Simulation summary

[r2SCAN] BaCrMoTe4 [Pnma]: density = 6.40 g/cm³, atomisation energy per atom = 3.65 eV/atom
[HSE06] InGa7As8 [F-43m]: density = 5.28 g/cm³, signed distance to the hull of all other phases (positive above) = 13 meV/atom
[r2SCAN+U] CuMnSc2O5 [P-6m2]: density = 4.45 g/cm³
[r2SCAN] Y4GaN5 [Pmn21]: density = 5.83 g/cm³, signed distance to the hull of all other phases (positive above) = 54 meV/atom, atomisation energy per atom = 5.97 eV/atom
[PBEsol] Ti2Co3RhIn2 [P4/nmm]: density = 9.03 g/cm³, signed distance to the hull of all other phases (positive above) = 9 meV/atom, DOS at EF = 0.39 per eV per atom
[r2SCAN+U+rVV10] CaCu2MnTc4O12 [Immm]: density = 6.29 g/cm³, signed distance to the hull of all other phases (positive above) = 20 meV/atom
[r2SCAN] Cu2Ru2O5 [P-1]: density = 6.95 g/cm³, atomisation energy per atom = 4.76 eV/atom, DOS at EF = 0.313 per eV per atom
[r2SCAN] Sr3NiZn2Sb4 [Cm]: density = 5.72 g/cm³, signed distance to the hull of all other phases (positive above) = 75 meV/atom, atomisation energy per atom = 3.07 eV/atom, DOS at EF = 0.31 per eV per atom
[r2SCAN] CaZnUO5 [Pmmn]: density = 6.95 g/cm³, signed distance to the hull of all other phases (positive above) = 110 meV/atom, atomisation energy per atom = 5.81 eV/atom
[r2SCAN+U] CaFeScO4 [P21/m]: density = 4.33 g/cm³, signed distance to the hull of all other phases (positive above) = 13 meV/atom
[r2SCAN+rVV10] GaGeCO6 [P-1]: density = 3.99 g/cm³, signed distance to the hull of all other phases (positive above) = 51 meV/atom, atomisation energy per atom = 5.19 eV/atom
[r2SCAN+U+rVV10] MnFe6In4GaO18 [Pnnm]: density = 5.91 g/cm³, signed distance to the hull of all other phases (positive above) = 48 meV/atom